Simulation summary

Cd replacing Al (Cd_Al) in PtAl2 in Fm-3m was studied in r²SCAN (remark: not checked against measurements), where its Cd impurity formation energy, referenced to bulk Cd and bulk Al equals 1.34 eV.
Within r²SCAN+rVV10 with HSE06 band edges, interstitial Ag in zinc-blende CdTe in F-43m (in the growth that favours it most, with chemical potentials relative to the elements of 0 eV for Ag) (remark: a lower state may be missing; not checked against measurements) is found to have a formation energy in the +1 charge state with the Fermi level at the valence band maximum of -0.10 eV and a midgap formation energy of 0.69 eV.
An O atom (neighbours Zn at 1.87 Å (which has 4 O), Ga at 1.91 Å (3 O), Zn at 2.00 Å (4 O), Zn at 2.14 Å (5 O); 2.58 Å from the defect) at an O vacancy holding one H (charge -1; as H on metal; the missing O was bonded to 1 Ga and 3 Zn; nearest metals Zn at 1.7 Å, Ga at 1.9 Å, Zn at 1.9 Å, Zn at 2.0 Å and Zn at 3.5 Å) in amorphous oxide of Ga and Zn in the atomic ratio 1:2 was studied in HSE06 ΔSCF on r²SCAN geometries (remark: not checked against measurements; a learned potential made the glass; it may ionize in a larger cell; metals trap two of the electrons, and in HSE06 such forms are almost never as stable as charge +1; without the cell's charged background, about 0.2 eV higher per unit of positive charge), where its ΔBE(O 1s) relative to the O mean in the defect-free film equals -0.53 eV.
Within HSE06 at r²SCAN's lattice, a native N interstitial paired with Sc replacing Ga (N_i–Sc_Ga) in wurtzite GaN in P6_3mc (charge state 0, C1 symmetry, close to Cs) is found to have a N–N bond length at the defect of 1.332 angstrom.
The etch step (*CH2)2(*O)SiF + HF(g) + H2O(g) → (*CH2)2SiF2 + *OH + H2O(g) (HF breaking the Si-O back bond, with H2O as the proton's relay; CH2 in place of two of the site's O neighbours) on α-cristobalite SiO2(101) surface with 4.9 single silanols/nm² (periodic slab with a lateral area of 1.63 nm²) was studied in HSE06-D3(BJ)//r²SCAN+rVV10 (remark: r2SCAN+rVV10 missed its lab check on barriers; a higher saddle may lie on the way; a lower path may exist; the saddle covers only a later part of the step), where its E_a (from the adsorbed state) equals 2.48 eV and its TS energy relative to isolated reactants equals 1.16 eV.
gaseous Mn(OH)(hfac)⁻ (quintet, anion of: (hexafluoroacetylacetonato)(hydroxo)manganese) was studied in PBE0-D3(BJ)//ωB97X-D3(BJ), where its E_el(septet) − E_el(quintet) equals 0.19 eV.
A Ga atom (bonded to 4 O; 3.72 Å from the defect) at an O vacancy holding one H (charge +1; as H on metal; the missing O was bonded to 2 Ga and 1 Zn; nearest metals Ga at 1.7 Å, Zn at 2.2 Å, Ga at 2.2 Å, Zn at 2.8 Å and Ga at 3.2 Å) in amorphous In-Ga-Zn oxide (In:Ga:Zn = 2:3:1) was studied in HSE06 on r²SCAN geometries (remark: such values missed their lab check; a learned potential made the glass; includes a lasting rearrangement of the glass), where its ⁷¹Ga NMR quadrupolar coupling parameter C_Q equals -16.8 MHz.
a Ge vacancy near the interface of SiO2 on Si0.5Ge0.5(001) strained to Si (6.4 Å into the Si0.5Ge0.5 from interface 1, at a site bonded to 2 Ge + 2 Si, Fermi level at the VBM of Si0.5Ge0.5, against Ge) was studied in r²SCAN (remark: one site in one model; a nearby site is lower; a lower state of another sort isn't counted; not checked against measurements), where its defect formation energy E_f for q = +1 equals 3.73 eV, its defect formation energy E_f for q = 0 equals 3.28 eV, its defect formation energy E_f for q = -1 equals 3.25 eV and its defect formation energy E_f for q = -2 equals 3.57 eV.
Within PBEsol ΔSCF on r²SCAN+rVV10 geometries, a C atom (bonded to H and 2 C, and to Cu of the surface; one of 2 alike) of intact adsorbed tricarbonyl(1,3-cyclohexadiene)ruthenium on clean Cu(111) surface (surface concentration Γ = 1.14 nm⁻²) (remark: not checked against measurements; partly dissociated, with a bond stretched by over 18%; at best metastable, as a reacted form is lower) is found to have a core-level C 1s binding-energy shift (relative to C bonded to H, 2 C and Ru in gaseous Ru(chd)(CO)3, a mean over 2 such atoms, after adding the adsorbate-free surface's work function) of -1.89 eV.
Within r²SCAN on HSE06 geometries, Os on Hf's site in monoclinic HfO2 in P21/c (charge 0, spin 1, about C1 symmetry, nucleus: Hf with 7 O at 2.04 to 2.22 Å, 3.17 Å from the atom with the most spin) is found to have a Voronoi atomic spin population ρ of 0.002 electrons.
A Zn atom (bonded to 4 O; 3.40 Å from the defect) at an O vacancy with one H 2.2 Å away (charge -1; as H on metal; the missing O was bonded to 1 In and 3 Zn; the metals nearest to the vacant site are Zn at 1.6 Å, In at 1.9 Å, Zn at 2.1 Å, Zn at 2.2 Å and Zn at 3.2 Å) in amorphous oxide of In and Zn in the atomic ratio 1:3 was studied in HSE06 on r²SCAN geometries (remark: such values missed their lab check; a learned potential made the glass; the structure isn't a minimum in HSE06; it may ionize in a larger cell; metals trap two of the electrons, and in HSE06 such forms are almost never as stable as charge +1), where its ⁶⁷Zn quadrupolar coupling constant C_Q equals 14.9 MHz.
Within HSE06, N on As's site next to a vacancy of Ga in zinc-blende GaAs in F-43m (in its lowest form at each charge) (remark: the spin is unsure) is found to have a (-1/-2) thermodynamic transition level above the valence band edge of 0.44 eV, a d(E_T − E_V)/dp, -1/-2 level of -2 meV/GPa and a pressure coefficient of the depth of the (-1/-2) charge transition level below the conduction band edge of 120 meV/GPa.
Zn replacing Ga paired with Mg replacing Ga (Zn_Ga–Mg_Ga) in β-Ga2O3 (charge -1, spin 1/2, on the Ga site with 4 O at a mean 1.84 Å and the Ga site with 6 O at a mean 2.00 Å, about C1 symmetry, nucleus: Mg with 6 O at 2.01 to 2.14 Å, part of the defect, 2.07 Å from the atom with the most spin) was studied in r²SCAN on HSE06 geometries (remark: the isotropic part lacks core polarization), where its ²⁵Mg Fermi contact term a_iso equals 2.14 MHz and its ²⁵Mg axial hyperfine parameter b (A∥ = a + 2b) equals -0.20 MHz.
Mo substituting for Si at the (211) twin boundary in C11b WSi2 (substituting for Si 0.7 Å from the boundary plane, one solute atom per 0.85 nm²) was studied in r²SCAN (remark: not checked against measurements), where its E_seg relative to a substitutional site in bulk WSi2 (negative if bound) equals -1.89 eV.
A F interstitial defect paired with a Si-on-C antisite defect (F_i–Si_C) in 4H-SiC (k-type C site, M = 1 μB (q = +2), M = 0 μB (q = +1), metastable structure at q = +2) was studied in DD-r²SCAN (remark: one charge is never the lowest (negative U); such values missed their lab check), where its vertical luminescence energy for conduction-band electron capture, initial defect charge +2 equals 2.86 eV and its vertical optical ionization energy, hole to the valence band, initial charge state +2 equals 0.64 eV.
A C atom (in C6H18HfN3; bonded to 3 H and N; C-N 1.45 Å) of reacted HfCp(NMe2)3 (split into C6H18HfN3 (on Si and Ti) and C5H5 (on Ti)) on pristine C54 TiSi2(001) (surface concentration Γ = 0.64 nm⁻²) was studied in PBEsol ΔSCF on r²SCAN+rVV10 geometries (remark: its lab check passed, but had no case like this; the thin slab distorts; the surface is metastable, as it has a lower form; other products may be lower; the hole is probably overscreened in this small cell; a charge-transfer final state, so the main line may lie higher), where its C 1s core-level binding energy relative to E_F (calibrated against one experimental peak) equals 286.24 eV.
Within PW6B95-D3(BJ)//ωB97X-D3(BJ), the gas-phase oxidative addition Ir(CH2CHCH2)(CO)3 + HI → IrH(CH2CHCH2)I(CO)3 (remark: the same calculation in ωB97M-V missed its lab check on transition metals' reaction enthalpies; the path may end in a higher isomer of the product) is found to have a heat of reaction ΔH at 298 K of -62.6 kJ mol⁻¹.
an antiparallel bilayer of CdI2-type ZnBr2 on HfSe2 in AbC CbA stacking (stacking listed bottom to top, anions in uppercase, layers strained to a common in-plane lattice constant) was studied in HSE06-D3(BJ) on r²SCAN+rVV10 geometries (remark: not checked against measurements; sensitive to the layer spacing, which this method didn't relax), where its stacking energy with respect to AbC AcB equals 92.87 meV per unit cell.
a rutile cell of 16 TiO2 formula units in which 1 In and 1 V occupy Ti sites (stress-free Cm structure, most stable atomic arrangement found, ideal rutile cell setting (a ≤ b)) was studied in r²SCAN+rVV10 (remark: not checked against measurements), where its cell length a equals 4.606 angstrom, its lattice constant b equals 4.606 angstrom, its c equals 2.967 angstrom, its volume per formula unit equals 31.48 Å3 and its maximum absolute deviation of the lattice angles α, β, γ from 90° equals 0.3 °.
Within RPBE, a single Co adatom on Al(111) with Ru in a quarter of its top layer (remark: the same calculation in r2SCAN+rVV10 missed its lab check on metal adatoms; the adatom is metastable, as it's lower once it enters or rearranges the surface; functionals disagree on its spin; the added element's arrangement is assumed) is found to have an adatom binding energy relative to the free atom (negative = bound) of -2.843 eV.
Within ωB97M-V/SMD//B3LYP-D4, neutral aqueous hydrolysis of Ga(OH)F(H2O)–NHGa(OH)2(H2O) (a cluster mimicking GaN) at the Ga–N bond (hydrolyzed in pure water, 3 more waters included explicitly) (remark: this method missed its lab check; the change with temperature is unreliable; the metal has fewer neighbors than in many solids, so may react far more easily than its film; the metal may hold too few waters; ωB97M-V's barriers on metals are below measured ones; forms with a further bridge, which can be much lower, were left out) is found to have an overall free-energy barrier ΔG‡ (80 °C, largest climb from the reactants or any earlier minimum) of 61.7 kJ mol⁻¹, a log10 of the pseudo-first-order Eyring rate constant per bond in s⁻¹ at 80 °C in pure water of 3.7, an overall free-energy barrier ΔG‡ (160 °C, largest climb from the reactants or any earlier minimum) of 77.5 kJ mol⁻¹ and a log10 of the pseudo-first-order Eyring rate constant per bond in s⁻¹ at 160 °C in pure water of 3.6.
Within ωB97X-D3(BJ), the reactant complex of the gas-phase reaction Hf(MeCp)2(CH3)2 + Si(OH)2(OSiH3)2 → Hf(OSi(OH)(OSiH3)2)(MeCp)2(CH3) + CH4 (singlet; second reactant: a molecular model of a geminal silanol; surface modeled: silica) is found to have a length of the Hf–C bond that is cleaved in the reaction of 2.28 angstrom, a MBO(Hf–C) for the bond broken during the reaction of 1.02, a length of the H–O bond that is cleaved in the reaction of 0.97 angstrom, a MBO(H–O) for the bond broken during the reaction of 0.88, a r(Hf–O) for the bond made in the reaction of 4.07 angstrom and a Mayer bond order of the Hf–O bond formed in the reaction of 0.00.
Within r²SCAN-D4/SMD//B3LYP-D4, NH2O⁻ attack on a SiH(OH)2-GeH3 cluster representing SiGe with Si–Ge bond rupture in aqueous medium (3 additional explicit water molecules, 1 M etchant, associative mechanism) (remark: this method missed its lab check; the change with temperature is unreliable; ωB97M-V's barriers for Ge and SiGe are far above those from measured etch rates) is found to have a log10 of the reaction rate per bond in 1/s from the Eyring equation at 80 °C with 1 M etchant of 6.5.
Br_i diffusion in Ru2Al3 in I4/mmm (highest-energy TS for 3D migration, Br coordination: 4 Al + 2 Ru) was studied in r²SCAN, where its shortest Br-Al interatomic distance equals 2.16 angstrom, its shortest Br-Ru interatomic distance equals 2.20 angstrom, its separation of the bromine atom from the closest ideal Br-neighboring aluminum lattice site equals 1.54 angstrom and its jump length λ of the bromine atom equals 2.08 angstrom.
wurtzite GaN with 16.7% Zn and 16.7% Ti on the cation sublattice ((0001) film, +2% biaxial strain, one Ga32Zn8Ti8N48 SQS, lowest-barrier unconstrained switching path found, 48 f.u.) was studied in r²SCAN+rVV10 (remark: not checked against measurements), where its polarisation switching barrier equals 88.9 meV per formula unit.
rutile-structured TiO2 with Ti-site co-substitution of 1 Zn and 2 Ta per 16-f.u. supercell (energetically most favorable arrangement found, stress-free monoclinic cell (Cm)) was studied in r²SCAN+rVV10 (remark: not checked against measurements; the rutile cell can't hold a distortion that may lower it), where its effective coordination number (ECN) of tantalum equals 6, its max. Ta displacement from ideal site equals 0.04 angstrom, its average distance from Zn to its bonded neighbors equals 2.058 angstrom, its d_min of Zn bonds equals 2.048 angstrom, its effective coordination number (ECN) of zinc equals 6 and its max. Zn displacement from ideal site equals 0.03 angstrom.
Within LAK on r²SCAN geometries, an O atom (bonded to 4 In; 2.30 Å from the defect) at an O vacancy (charge +2; the missing O was bonded to 3 In; nearest metals In at 2.3 Å, In at 2.5 Å, In at 3.0 Å, In at 3.6 Å and In at 3.7 Å) in amorphous oxide of In and Zn in the atomic ratio 5:1 (remark: such values missed their lab check; a learned potential made the glass; includes a lasting rearrangement of the glass) is found to have a ¹⁷O quadrupolar coupling constant C_Q of 3.62 MHz.
Within r²SCAN, N on O's site in rhombohedral LaAlO3 in R-3c (net spin 2 μB at charge +1 and 1 μB at charge 0) (remark: one charge is never the lowest (negative U); the spin is unsure; such energies were too low in their lab check) is found to have a vertical luminescence energy for conduction-band electron capture, initial defect charge +1 of 2.86 eV and a vertical optical ionization energy, hole to the valence band, initial charge state +1 of 1.53 eV.
the aqueous conversion of [Sc(SO4)(OH)(H2O)5] (pentagonal bipyramidal, singlet, ligand bound by 1 sulfuryl O) to [Sc(SO4)(OH)(H2O)3] (octahedral, singlet, ligand bound by 2 sulfuryl O) (balanced by liquid water; ligand, in any protonation state: sulfate) was studied in r²SCAN-D4/SMD//B3LYP-D4 with no outer waters (remark: not checked against measurements), where its ΔG⦵ at 25 °C equals -7.3 kJ mol⁻¹.
A Ga atom (bonded to 4 O at 1.84 to 1.88 Å) in amorphous InGaZnO_x (In/Ga/Zn molar ratio 1/3/2) (sample 6, generated by quenching, no defect introduced) was studied in r²SCAN with semicore states (remark: such values missed their lab check; a learned potential made the glass), where its ⁷¹Ga NMR quadrupolar coupling parameter C_Q equals -11.9 MHz.
Within ωB97X-D3(BJ), the gas-phase ligand exchange MoHF5 + AlH3 → MoH2F4 + AlH2F (remark: a species has a lower, rearranged form) is found to have a Mo-H bond length in the first product (bond formed by the reaction) of 1.64 angstrom, a MBO(Mo–H) for the new bond in the first product of 0.93 and a Hirshfeld charge q(Mo) in the first product of 0.96 e.
Within r²SCAN with HSE06 band edges, a Si interstitial defect (Si_i) in MgZn7Se8 in F-43m (chemically ordered alloy) (remark: a lower state may be missing; a charge may not be stable; the host's gap may be too narrow) is found to have a (0/-1) thermodynamic transition level above the valence band edge of 2.41 eV and a (0/-1) thermodynamic transition level below the conduction band edge of 0.09 eV.